First-principles data

Compound, Symmetry, Functional, Result
adamite (Zn₂(AsO₄)(OH)), -, r2SCAN, rms displacement along one axis at 0 K (Zn) 0.045 Å; rms displacement along one axis at 0 K (H) 0.137 Å; rms displacement along one axis at 0 K (As) 0.035 Å; rms displacement along one axis at 0 K (O) 0.061 Å
skutterudite LaRu₄P₁₂, -, r2SCAN, rms displacement along one axis at 0 K (La) 0.037 Å; rms displacement along one axis at 0 K (Ru) 0.030 Å; rms displacement along one axis at 0 K (P) 0.043 Å
Cs2Li3I5, C2/m, r2SCAN+rVV10, rms displacement along one axis at 0 K (Cs) 0.053 Å; rms displacement along one axis at 0 K (Li) 0.114 Å; rms displacement along one axis at 0 K (I) 0.054 Å
Ca2Mg2As2O, I4/mmm, r2SCAN, rms displacement along one axis at 0 K (Ca) 0.050 Å; rms displacement along one axis at 0 K (Mg) 0.056 Å; rms displacement along one axis at 0 K (As) 0.041 Å; rms displacement along one axis at 0 K (O) 0.056 Å
niobium oxydibromide, "C2, monoclinic", r2SCAN+rVV10, rms displacement along one axis at 0 K (Nb) 0.036 Å; rms displacement along one axis at 0 K (O) 0.064 Å; rms displacement along one axis at 0 K (Br) 0.046 Å
ZnHfN2, P3m1, r2SCAN, rms displacement along one axis at 0 K (Zn) 0.043 Å; rms displacement along one axis at 0 K (Hf) 0.028 Å; rms displacement along one axis at 0 K (N) 0.051 Å
perovskite DyVO₃, -, r2SCAN+U, rms displacement along one axis at 0 K (Dy) 0.031 Å; rms displacement along one axis at 0 K (V) 0.036 Å; rms displacement along one axis at 0 K (O) 0.053 Å
FeIn2AlO6, R3, r2SCAN+U, rms displacement along one axis at 0 K (Fe) 0.038 Å; rms displacement along one axis at 0 K (In) 0.032 Å; rms displacement along one axis at 0 K (Al) 0.043 Å; rms displacement along one axis at 0 K (O) 0.052 Å
Al2 Fe3 O12 Si3, "Cc, monoclinic", r2SCAN+U, rms displacement along one axis at 0 K (Fe) 0.046 Å; rms displacement along one axis at 0 K (Al) 0.042 Å; rms displacement along one axis at 0 K (Si) 0.039 Å; rms displacement along one axis at 0 K (O) 0.052 Å
layered perovskite LiLaTiO₄, -, r2SCAN, rms displacement along one axis at 0 K (Li) 0.086 Å; rms displacement along one axis at 0 K (La) 0.032 Å; rms displacement along one axis at 0 K (Ti) 0.038 Å; rms displacement along one axis at 0 K (O) 0.059 Å
beryllium diphosphide, "C2/c, monoclinic", r2SCAN, rms displacement along one axis at 0 K (Be) 0.064 Å; rms displacement along one axis at 0 K (P) 0.046 Å
antifluorite Li2Se, Fm-3m, r2SCAN, rms displacement along one axis at 0 K (Li) 0.091 Å; rms displacement along one axis at 0 K (Se) 0.044 Å
As1 Ni1 O6 Sb1, "P3̄1c, trigonal", r2SCAN+U, rms displacement along one axis at 0 K (Ni) 0.041 Å; rms displacement along one axis at 0 K (Sb) 0.029 Å; rms displacement along one axis at 0 K (As) 0.032 Å; rms displacement along one axis at 0 K (O) 0.050 Å
aluminum orthoniobate, "Pbcn, orthorhombic", r2SCAN, rms displacement along one axis at 0 K (Al) 0.043 Å; rms displacement along one axis at 0 K (Nb) 0.032 Å; rms displacement along one axis at 0 K (O) 0.051 Å
Ca2 S3 Sr1, "P3̄m1, trigonal", r2SCAN, rms displacement along one axis at 0 K (Sr) 0.041 Å; rms displacement along one axis at 0 K (Ca) 0.051 Å; rms displacement along one axis at 0 K (S) 0.052 Å
F7 K1 Pd1 Zr1, "Pnna, orthorhombic", r2SCAN, rms displacement along one axis at 0 K (K) 0.067 Å; rms displacement along one axis at 0 K (Pd) 0.038 Å; rms displacement along one axis at 0 K (Zr) 0.037 Å; rms displacement along one axis at 0 K (F) 0.069 Å